DFT results

LDA run on IBrCl2 (space group P-1) (remark: without LO-TO splitting) finished: top zone-centre optical mode = 292 cm^-1
PET-OMAD-S (machine-learned potential) run on ordered In0.25Al0.75P0.75Sb0.25 (space group Pmm2), +3% biaxial strain in the (001) plane (remark: without LO-TO splitting) finished: top zone-centre optical mode = 396 cm^-1
BEEF-vdW run on TaNbMoSi6 (space group P2) finished: D(E) averaged from about 0.2 eV below to about 0.2 eV above E_F = 0.317 states/eV per atom
PBEsol run on CuSnF6 (space group P-1) finished: lowest Γ-point phonon frequency excluding acoustic modes (imaginary reported as negative) = 92.79 cm^-1
PET-OMat-S (machine-learned potential) run on Ta2WSi6 (space group C222) (remark: without LO-TO splitting) finished: top zone-centre optical mode = 416 cm^-1
HSE06 run on AlN (space group F-43m), at 4 GPa finished: calculated bandgap energy = 4.65 eV; vs experiment: AlN (zincblende, F-43m) at ambient pressure: band gap = 5.4 eV (298 K)
r²SCAN run on PbSr3S4 (space group P4/mmm), on the lattice of BaSr3S4 (remark: without LO-TO splitting) finished: top zone-centre optical mode = 232 cm^-1
EAM (force field) run on Ni4Ag (space group R-3m), on the lattice of Pd4Ag finished: lowest Γ-point phonon frequency excluding acoustic modes (imaginary reported as negative) = 28.48 cm^-1
MACE-MPA-0 (machine-learned potential) run on Sc2O2S (space group P-3m1) finished: lowest Γ-point phonon frequency excluding acoustic modes (imaginary reported as negative) = 163.1 cm^-1
PBEsol run on ZrNiGe half-Heusler, -1.5% biaxial strain in the (001) plane finished: lowest Γ-point phonon frequency excluding acoustic modes (imaginary reported as negative) = 212.4 cm^-1, κ_l,avg (300 K) = 21.08 W/m·K, κ_L (⊥ c, 300 K) = 21.30 W/m·K, c-axis component of the lattice thermal conductivity tensor at 300 K = 20.63 W/m·K, average lattice thermal conductivity of the isotopically pure crystal at 300 K = 24.32 W/m·K
AM05 run on BaMn2P2O (space group P4/mmm) finished: D(E) averaged from about 0.4 eV below to about 0.4 eV above E_F = 0.673 states/eV per atom, largest local magnetic moment (spin contribution) = 2.699 μ_B
r²SCAN run on Al4N3As (space group R-3m) finished: volumetric mass density = 4.328 g/cm^3, avg. NN distance r_NN = 2.135 Å, a-axis lattice constant = 2.872 Å, unit-cell parameter c = 36.23 Å, mean N-site bond distance (CN = 6) = 2.033 Å
PBEsol run on 4H hexagonal Ag, -1% biaxial strain in the (0001) plane finished: D(E) averaged from about 0.2 eV below to about 0.2 eV above E_F = 0.271 states/eV per atom, ⟨v_F⟩ = 13.63 10⁵ m/s, average in-plane stress (tensile positive) = -2.109 GPa
PBEsol run on Ba2SrSO6 (space group Fm-3m) finished: lowest Γ-point phonon frequency excluding acoustic modes (imaginary reported as negative) = 113.2 cm^-1, ⟨ε_∞⟩ = 4.197, isotropically averaged refractive index n(λ → ∞) = 2.049, linear birefringence (e-ray index minus o-ray index) = 0.000
r²SCAN+D3(BJ) run on SrO4Br2 (space group Ccce) finished: calculated direct gap E_g,dir = 2.244 eV
r²SCAN run on Sc4InGaN6 (space group P2/m) finished: ΔE_f = -1.44 eV atom⁻¹
r²SCAN run on KBa2BiO5 (space group Immm), -2% biaxial strain in the (010) plane (remark: without LO-TO splitting) finished: top zone-centre optical mode = 616 cm^-1
PET-MAD-S 1.6 (machine-learned potential) run on RaPbTeO6 (space group P312) finished: B_0 = 76 GPa
PBE0 run on Sr3SSe2 (space group P-3m1) finished: calculated bandgap energy = 3.74 eV
PBEsol+U run on ordered Cs0.5Rb1.5NiO2 (space group Amm2) finished: largest local magnetic moment (spin contribution) = 1.455 μ_B
PET-MAD-S 1.6 (machine-learned potential) run on ScY4N5 (space group I4/m), on the lattice of ScIn4N5 (remark: without LO-TO splitting) finished: top zone-centre optical mode = 581 cm^-1
HSE06 run on La2CuAuZn4SnGe (space group Amm2) finished: mean atomic volume = 20.7 Å³/atom
MACE-MPA-0 (machine-learned potential) run on YPdAl5 (space group P4/mmm) finished: polycrystalline shear modulus in the Voigt-Reuss-Hill approximation = 67.07 GPa, aggregate Young's modulus Y (VRH) = 161.5 GPa, C11 = 176.0 GPa, C12 = 29.37 GPa, C13 = 52.47 GPa, C33 = 205.4 GPa
PET-OMat-S+D3(BJ) (machine-learned potential) run on SiF4 (space group I-43m) finished: lowest Γ-point phonon frequency excluding acoustic modes (imaginary reported as negative) = 104.0 cm^-1
PBEsol run on ordered ZnS0.25Se0.5Te0.25 (space group I-42m), -2% uniaxial strain along [001] finished: E(ε) − E(0) = 1.353 meV/atom, applied uniaxial stress (σ > 0 for tension) = -0.928 GPa
r²SCAN run on LiYSe2 (space group P3m1) finished: hole effective mass m_h* harmonically averaged over directions = 0.502 m₀
PBEsol run on TlMgGaCl6 (space group P312), on the lattice of TlMgInCl6 finished: lowest Γ-point phonon frequency excluding acoustic modes (imaginary reported as negative) = 31.54 cm^-1, ⟨ε_∞⟩ = 3.231, isotropically averaged refractive index n(λ → ∞) = 1.797, linear birefringence (e-ray index minus o-ray index) = -0.010
r²SCAN+D3(BJ) run on InBiO4 (space group Cmmm) finished: calculated bandgap energy = 0.00 eV
PBEsol+DMFT run on Sr2CoAuN (space group P4/mmm) finished: calculated bandgap energy = 0.00 eV
PBEsol run on ZrCo2Sb2 (space group I4/mmm) finished: net spin moment = 0.21 μB/atom
PET-OMat-S (machine-learned potential) run on Pd5Sn7 (space group I4mm) finished: B_0 = 81 GPa
r²SCAN+SOC run on ZnCd3Zr4Bi4 (space group I4mm) finished: mean atomic volume = 24.7 Å³/atom